DFT results

ZnS in #194 by DFT-PBEsol => energy relative to the P63mc (form 1) structure 293.7 meV/atom
moissanite-6H (SiC), P63mc starting geometry (form 2) by PET-OMat-S (machine-learned potential) => energy relative to the P63mc (form 1) structure 0.69 meV/atom